Ti3Se2Te4 [P3m1], S atom occupying a Se lattice site (SSe) (site 1 of 2), 1 out of 8
functional: SevenNet-l3i5 (machine-learned potential)
remark: doubtful: it includes the strain energy of another functional's geometry
substitution energy: -0.27 eV

SiGeO4 [Cmmm], Pd atom occupying a Ge lattice site (PdGe), 1 out of 4
functional: DFT (PBE)
remark: doubtful
substitution energy: 4.12 eV

Ba2Pd7Hg3O14 [C2/m], Pt atom occupying a Pd lattice site (PtPd) (site 4 of 4), 1 out of 7
functional: WC
remark: doubtful: it includes the strain energy of another functional's geometry
substitution energy: -0.17 eV

MoAlB MAB phase [Cmcm], C atom occupying a B lattice site (CB), 1 out of 10
functional: MACE-MPA-0 (machine-learned potential)
substitution energy: 2.48 eV

Mg7ZnO8 [Cmmm], N substituting for O (site 3 of 4), 1 in 16
functional: SevenNet-l3i5 (machine-learned potential)
substitution energy: 5.31 eV

AuSn4 [C2/c], Sb atom occupying a Sn lattice site (SbSn), 1 out of 24
functional: DFT-LDA
remark: doubtful: it includes the strain energy of another functional's geometry
substitution energy: 0.21 eV

Li2TaNbO6 [R3], Mg substituting for Li (site 1 of 2), 1 in 8
functional: DFT (PBE)
substitution energy: 0.19 eV

Nb2Cr2CN [P4mm], Ta atom occupying a Nb lattice site (TaNb) (next to 4 C and 1 N), 1 out of 8
functional: r2SCAN meta-GGA
substitution energy: -0.11 eV